DFT results

crystal & system & functional & remark & result \\
\hline
amorphous Ga-Zn-O with Ga:Zn = 5:1 & O atom (neighbours Ga at 1.87 Å (which has 5 O), Ga at 1.90 Å (3 O), Ga at 1.91 Å (3 O); 2.25 Å from the defect) at an O vacancy with one H 2.8 Å away (charge -1; as H on metal; the missing O was bonded to 3 Ga; the metals nearest to the vacant site are Ga at 1.5 Å, Ga at 1.6 Å, Ga at 2.3 Å, Ga at 2.9 Å and Ga at 3.1 Å) & HSE06 ΔSCF on r2SCAN geometries & not checked against measurements; a learned potential made the glass; metals trap two of the electrons; without the cell's charged background, about 0.2 eV higher per unit of positive charge & ΔBE(O 1s) relative to the O mean in the defect-free film -0.69 eV \\
amorphous In2O3 & O atom (neighbours In at 2.07 Å (which has 5 O), In at 2.12 Å (5 O), In at 2.17 Å (6 O), In at 2.29 Å (5 O); 2.72 Å from the defect) at interstitial H (charge -1; as H on metal; nearest metals In at 1.7 Å, In at 3.1 Å, In at 3.1 Å, In at 3.2 Å and In at 3.5 Å) & HSE06 ΔSCF on r2SCAN geometries & not checked against measurements; a learned potential made the glass; usually not the lowest form at this charge; includes a lasting rearrangement of the glass; without the cell's charged background, about 0.2 eV higher per unit of positive charge & ΔBE(O 1s) relative to the O mean in the defect-free film -0.32 eV \\
HfSiO4 on Si(001) & O atom (bonded to 1 Si at 1.62 Å and 1 Hf at 1.94 Å with an angle of 178°; 2.1 Å from the defect's centre; 0.5 Å into the amorphous HfSiO4 from the interface) at an O vacancy (charge 0; 0.4 Å into the amorphous HfSiO4 from the interface) in a stack & HSE06 ΔSCF & atoms' shifts narrowly missed their lab check; one small model of the interface & defect-induced shift in the O 1s binding energy of the same atom -0.51 eV \\
amorphous ZrO2/amorphous SiO2 heterostructure & O atom (bonded to 1 Si at 1.63 Å and 2 Zr at 2.17 to 2.33 Å; 4.8 Å from the defect's centre; 0.1 Å into the amorphous ZrO2 from the interface) at an O vacancy (charge +2; 2.8 Å into the amorphous ZrO2 from the interface) in a stack & PBEsol ΔSCF on HSE06 geometries & atoms' shifts narrowly missed their lab check; one small model of the interface; includes a wider rearrangement of the stack; atoms move off their sites & ΔBE(O 1s) vs. the interior mean of defect-free amorphous ZrO2 1.11 eV; oxygen 1s chemical shift excluding final-state screening, referred to the average photoemission line inside the amorphous ZrO2 film without the defect 0.45 eV; final-state contribution to the O 1s core-level shift relative to the mean line inside defect-free amorphous ZrO2 0.66 eV \\